| Compound | Case | Method | Remark | Result |
|---|---|---|---|---|
| interstitial O at the asymmetric 52.2° grain boundary (3 -4 0)/(2 -11 10) (Σ75) in fcc Ir | site ranked 94 of 132 from the most stable by a learned potential, 0.9 solute atoms per nm² | PBEsol + Landauer transport | the same calculation in r2SCAN missed its lab check on pure metals' clean boundaries; the solute changed the boundary's structure | additional specific resistance due to the solute 0.049 fΩ m²; ASR (area-specific resistance) 0.622 fΩ m²; mean probability of electron backscattering into the (3 -4 0) grain for incidence from that grain 56.3 %; mean probability of electron backscattering into the (2 -11 10) grain for incidence from that grain 55.6 %; area-normalised Landauer conductance, G/A 0.9003 ×10¹⁵ S/m² |
| Mg at the Σ9 symmetric tilt GB in bcc W with boundary plane (114) and tilt axis [1-10] | substitutional at W site, 2.35 solute atoms/nm² | PBEsol + SOC + Landauer transport | the same calculation in r2SCAN missed its lab check on pure metals' clean boundaries; the functionals differ widely on the added resistance; may not be converged | additional specific resistance due to the solute 0.060 fΩ m²; ASR (area-specific resistance) 1.66 fΩ m²; ⟨R⟩, average electron reflection probability 57.3 %; area-normalised Landauer conductance, G/A 0.3449 ×10¹⁵ S/m² |
| Co substituting for Sc at the Σ11 (113)[1-10] symmetric tilt grain boundary in L12 Al3Sc | 0.9 solute atoms per nm² | PBEsol + Landauer transport | the same calculation in r2SCAN missed its lab check on pure metals' clean boundaries; the functionals differ widely on the added resistance; what a magnetic solute adds depends strongly on the functional; the functionals differ on the solute's moment; may not be converged; its magnetic state is unsure | additional specific resistance due to the solute 0 fΩ m²; ASR (area-specific resistance) 1.71 fΩ m²; ⟨R⟩, average electron reflection probability 49.6 %; area-normalised Landauer conductance, G/A 0.2899 ×10¹⁵ S/m² |
| fcc Cu Σ3(111)[1-10] symmetric tilt GB (coherent twin) with Sc solute | substitutional at Cu site, 3.01 solute atoms/nm² | LAK + Landauer transport | the same calculation in r2SCAN missed its lab check on pure metals' clean boundaries; the solute hardly binds there; the solute's site lies off the boundary plane; may not be converged | additional specific resistance due to the solute 0.259 fΩ m²; ASR (area-specific resistance) 0.285 fΩ m²; ⟨R⟩, average electron reflection probability 24.1 %; area-normalised Landauer conductance, G/A 0.8458 ×10¹⁵ S/m² |
| manganese-containing [1-10] symmetric tilt boundary Σ11(332) in bcc molybdenum | substitutional at Mo site, 1.07 solute atoms/nm² | r²SCAN + Landauer transport | this method missed its lab check on pure metals' clean boundaries; what a magnetic solute adds depends strongly on the functional; the functionals differ on the solute's moment; may not be converged | additional specific resistance due to the solute -0.046 fΩ m²; ASR (area-specific resistance) 0.869 fΩ m²; ⟨R⟩, average electron reflection probability 51.1 %; area-normalised Landauer conductance, G/A 0.5885 ×10¹⁵ S/m² |
| Ru substituting for Si at the (131) twin boundary in C54 TiSi2 | 1.37 solute atoms per nm², with a the shortest axis and c the longest | r²SCAN + Landauer transport | this method missed its lab check on pure metals' clean boundaries; may not be converged | additional specific resistance due to the solute 0.1 fΩ m²; ASR (area-specific resistance) 2.04 fΩ m²; ⟨R⟩, average electron reflection probability 56.0 %; area-normalised Landauer conductance, G/A 0.2745 ×10¹⁵ S/m² |
| fcc Rh Σ9 (221)[1-10] symmetrical tilt grain boundary containing Ag | substitutional at Rh site, 2.31 solute atoms/nm² | r²SCAN + Landauer transport | this method missed its lab check on pure metals' clean boundaries; may not be converged | additional specific resistance due to the solute 0.051 fΩ m²; ASR (area-specific resistance) 0.456 fΩ m²; ⟨R⟩, average electron reflection probability 50.7 %; area-normalised Landauer conductance, G/A 1.112 ×10¹⁵ S/m² |
| Mg substituting for Cu at the Σ5 (310)[001] symmetric tilt grain boundary in θ-CuAl2 | solute coverage of 2.2 nm⁻² | LAK + Landauer transport | the same calculation in r2SCAN missed its lab check on pure metals' clean boundaries; may include another fault beside the boundary; may not be converged | additional specific resistance due to the solute 0.089 fΩ m²; ASR (area-specific resistance) 0.613 fΩ m²; ⟨R⟩, average electron reflection probability 35.8 %; area-normalised Landauer conductance, G/A 0.5832 ×10¹⁵ S/m² |
| CsCl-type RuAl Σ3 (111)[1-10] symmetric tilt boundary with Mo replacing Ru | solute coverage of 1.62 nm⁻² | PBEsol + Landauer transport | the same calculation in r2SCAN missed its lab check on pure metals' clean boundaries; may not be converged | additional specific resistance due to the solute 0.11 fΩ m²; ASR (area-specific resistance) 1.61 fΩ m²; ⟨R⟩, average electron reflection probability 69.1 %; area-normalised Landauer conductance, G/A 0.4289 ×10¹⁵ S/m² |
| W-for-Si substitution at the Σ9 (221)[1-10] STGB of fluorite-structured CoSi2 | solute coverage of 2.36 nm⁻² | LAK + Landauer transport | the same calculation in r2SCAN missed its lab check on pure metals' clean boundaries; the solute changed the boundary's structure; may not be converged | additional specific resistance due to the solute 0.98 fΩ m²; ASR (area-specific resistance) 3.03 fΩ m²; ⟨R⟩, average electron reflection probability 71.0 %; area-normalised Landauer conductance, G/A 0.2340 ×10¹⁵ S/m² |
| Ru substituting for Ni at the (111) twin boundary in MnP-type NiSi | 2.63 solute atoms per nm² | r²SCAN + Landauer transport | this method missed its lab check on pure metals' clean boundaries; may not be converged | additional specific resistance due to the solute -0.010 fΩ m²; ASR (area-specific resistance) 1.54 fΩ m²; ⟨R⟩, average electron reflection probability 48.6 %; area-normalised Landauer conductance, G/A 0.3146 ×10¹⁵ S/m² |
| Ag solute at the (11-24)[1-100] STGB in hcp Ru | substitutional at Ru site, 1.55 solute atoms/nm² | PBEsol + Landauer transport | the same calculation in r2SCAN missed its lab check on pure metals' clean boundaries; may not be converged | additional specific resistance due to the solute -0.059 fΩ m²; ASR (area-specific resistance) 0.683 fΩ m²; ⟨R⟩, average electron reflection probability 54.5 %; area-normalised Landauer conductance, G/A 0.7984 ×10¹⁵ S/m² |